{"formula": "RuCePO", "sg": "P4/nmm, no. 129", "case": "(100) surface plane, t_film = 6.0 Å", "xc": "DFT-PBEsol", "remark": "doubtful", "near-Fermi-level density of states (DOS, window half-width ≈ 0.2 eV) [states/eV per atom]": 1.357}
{"formula": "Sn4SeSO6", "sg": "R3m", "xc": "DFT (LDA)", "remark": "doubtful", "mh* (harmonic average over directions) [mₑ]": 1.548}
{"formula": "Al₅GaAs₆", "sg": "Cm, no. 8", "case": "neutral Ga-on-Al antisite defect (site 2 of 5), vs. pure elements, 36 atoms/cell", "xc": "DFT-PBE", "remark": "doubtful", "E_form [eV]": 0.3}
{"formula": "Ta₅ZrC₆", "sg": "C2/m, no. 12", "xc": "DFT-PBE", "separation of the closest pair of atoms [Å]": 2.225}
{"formula": "AuCoSi₂", "sg": "Pmc2₁, no. 26", "case": "(010) surface plane, t_film = 18.1 Å", "xc": "DFT-PBE", "surface energy per unit area [J/m^2]": 1.3}
{"formula": "Ge₄S₃Se₅", "sg": "C2, no. 5", "xc": "PET-OMat-S (machine-learned potential)", "volume per atom [Å3/atom]": 28}
{"formula": "ZnSn₂O₃", "sg": "C2/m, no. 12", "case": "(100) surface plane, t_film = 8.9 Å", "xc": "DFT-r2SCAN", "VBM depth below vacuum [eV]": 5.1}
{"formula": "carborundum", "sg": "P6₃/mmc, no. 194", "xc": "PBE+D3(BJ)", "remark": "doubtful", "near-Fermi-level density of states (DOS, window half-width ≈ 0.4 eV) [states/eV per atom]": 0.097}